CaScNi2As2 (calcium scandium nickel arsenide) (space group P63/mmc, No. 194) by r2SCAN => mean interband ε2 from 800 to 2500 nm 8.2